First-principles data

At the DD-r²SCAN level, a N(i) center in monoclinic HfO2 (total spin moment of 0 μB in the +1 charge state and 1 μB in the 0 charge state, with a metastable structure in the +1 charge state) shows an E(1+/0) - E_VBM of 2.69 eV and an E_CBM - E(1+/0) of 3.89 eV.
At the r²SCAN on r²SCAN+rVV10 geometries level, a surface Mo atom (bonded to 2 O and 10 Mo, and to C of the adsorbate; 1.0 Å below the adsorbate-free surface's top heavy atom) beside intact adsorbed tricarbonyl(1,3-cyclohexadiene)ruthenium on (110) surface of molybdenum with a 2×1 superstructure of oxygen in threefold hollows at half-monolayer coverage (0.89 nm⁻² coverage) (remark: at best metastable, as a reacted form is lower) shows a ground-state QTAIM charge of Mo of 0.73 e and a Bader charge on core-ionised Mo, counting the hole's positive charge of 0.27 e.
According to ωB97M-V//ωB97X-D3(BJ), gas-phase formation of the bare Sn⁺ ion via e⁻ + Sn(OAc) → Sn⁺ + OAc + 2e⁻ (remark: not checked against measurements) has a thermodynamic threshold energy at 0 K of 11.14 eV.
According to r²SCAN with half a core hole, an O atom (neighbours Zn at 1.96 Å (which has 4 O), Zn at 2.02 Å (4 O), In at 2.26 Å (5 O), In at 2.27 Å (6 O); 2.52 Å from the defect) at an O vacancy (charge +2; the missing O was bonded to 2 In and 1 Zn; nearest metals In at 2.1 Å, Zn at 2.2 Å, In at 2.3 Å, Zn at 2.9 Å and In at 2.9 Å) in a-InZnO (In:Zn = 1:1) (1 eV broadening, energies calibrated against the measured ZnO peak) (remark: such values missed their lab check; a learned potential made the glass) has an O K-edge absorption onset at a cross section of 0.25 Mb of 531.44 eV, a center of mass of the O K-edge XAS spectrum between 528 and 548 eV of 538.22 eV, an O K-edge XANES peak energy (peak 1 of 3) of 534.0 eV, an absorption peak position E_peak at the O K edge (peak 2 of 3) of 537.2 eV and a photon energy at the 3rd of 3 O K-edge absorption maxima of 544.9 eV.
At the optB88-vdW//rev-vdW-DF2 level, the surface reaction Ir(CH2CHCHCH2)(ads) + O(ads) → Ir(CH2CHCCH2)(ads) + OH(ads) on Ir(111) (remark: the same calculation in rev-vdW-DF2 missed its lab check) shows a barrier height from the separately adsorbed reactants of 1.74 eV.
At the r²SCAN+rVV10 level, the reaction Si-H* + MoCl5 → Si-Cl* + MoHCl4 on Si(100)-(2×1), with one H on each dimer atom (1.18 nm² cell) (remark: not checked against measurements) shows an energy change of reaction from isolated reactants to adsorbed products of -0.61 eV, an overall reaction energy, separated reactants to separated products of -0.17 eV and a product desorption energy of 0.44 eV.
At the HSE06 level, SrIn3 (P63/mmc) (r2SCAN-optimized geometry) shows a (ρ₀λ)_a, constant mean free path of 16.8 ×10⁻¹⁶ Ω m², a ρ₀λ product along c (constant mean free path approximation) of 9.95 ×10⁻¹⁶ Ω m² and a product of bulk resistivity and electron mean free path ρ_0λ (constant λ, conductivity averaged over directions) of 13.7 ×10⁻¹⁶ Ω m².
According to r²SCAN + T-matrix and Boltzmann transport, a Co(Ga) center in GaN (orientation-averaged, defect charge -1, spin moment 3 μ_B, concentration 1·10²⁰ cm⁻³, neglecting scattering by free electrons and holes) (remark: this method missed its lab check on dopants that give free carriers; the defect's scattering is probably a little low; leaves out scattering by the defect's spin or reorientation) has a lattice thermal conductivity κ_L at 200 K of 300 W m-1 K-1, a lattice thermal conductivity κ_L at 400 K of 140 W m-1 K-1 and a lattice thermal conductivity κ_L at 600 K of 92.1 W m-1 K-1.
According to LDA, a parallel bilayer of BN midway between Ab Bc and Ab Ca stacking (under a vertical pressure of 2 GPa, sites lettered from the bottom, anions in capitals) (remark: not checked against measurements) has an energy (enthalpy) relative to Ab Bc stacking of 7.58 meV per unit cell and a distance from the top atomic plane of the lower layer to the bottom atomic plane of the upper layer of 3.106 Å.
At the optB88-vdW//r²SCAN+rVV10 level, the reaction Ge-H* + Si2H6 → Ge-SiH2(SiH3)* + H2 on (2×1)-reconstructed Si0.5Ge0.5(100) with each dimer atom capped by one H (surface cell area 1.22 nm²) (remark: r2SCAN+rVV10 missed its lab check on barriers; one random arrangement of the alloy) shows an activation barrier relative to the adsorbed state of 1.83 eV and an E_TS relative to the separated reactants of 1.37 eV.
At the collision theory for hard spheres 5 Å across level, the reaction of InF3 with HI to form InF2I and HF in the gas phase (remark: not checked against measurements; no saddle was found, and the real rate may be far lower) shows a common logarithm of an upper bound on the second-order rate coefficient in cm³ molecule⁻¹ s⁻¹ at 100 °C in the infinite-pressure limit of -9.6, a common logarithm of an upper bound on the second-order rate coefficient in cm³ molecule⁻¹ s⁻¹ at 200 °C in the infinite-pressure limit of -9.5, a common logarithm of an upper bound on the second-order rate coefficient in cm³ molecule⁻¹ s⁻¹ at 300 °C in the infinite-pressure limit of -9.5 and a common logarithm of an upper bound on the second-order rate coefficient in cm³ molecule⁻¹ s⁻¹ at 400 °C in the infinite-pressure limit of -9.5.
According to ωB97X-D3(BJ), the gas-phase reaction MoF6 + cyclo[CH2SiH2CH2SiH2] → Mo(CH2SiH2CH2SiH2F)F5 (second reactant: a molecular model of a carbosilane ring of two Si; surface modeled: a low-k organosilicate) has a Δ_rS(298 K, 1 bar) of -139.5 J/(mol K) and a change in zero-point energy on reaction of 9.0 kJ mol⁻¹.